Calculated properties

At the rVV10 level, neutral Va_Mo in W3MoS4Se2Te2 (No. 156) (48-atom simulation cell) (remark: doubtful: the moment doesn't fit the electron count, so bands are partly filled on this k-mesh) shows a net μ_spin per cell of 1.562 Bohr magnetons and a largest atomic spin magnetic moment of 0.263 Bohr magnetons.
At the PBEsol level, Ti4MnCo3 (P4/mmm) shows a cell volume per atom of 12.6 Å^3/atom.